{"formula": "amorphous HfO2 with 6.7 OH per nm²", "case": "HfCl4 adsorbed on a full inhibitor layer of pinacolborane (bound by HBpin + H* → BC6H12O2* + H2; 3.3 per nm²), less one molecule per cell,, 1.19 nm² cell", "xc": "transition-state theory on r2SCAN+rVV10", "remark": "not checked against measurements; it binds more strongly between the inhibitors; one patch of a glass that a learned potential made; with estimated vibrations", "Arrhenius parameter E_a of molecular desorption at 250 °C [eV]": 0.47, "lg(A/s⁻¹) for desorption of the undissociated molecule, T = 250 °C": 16.5, "log10(k_des/s⁻¹) for molecular desorption at 150 °C": 10.8, "log10(k_des/s⁻¹) for molecular desorption at 250 °C": 11.9, "log10(k_des/s⁻¹) for molecular desorption at 350 °C": 12.6}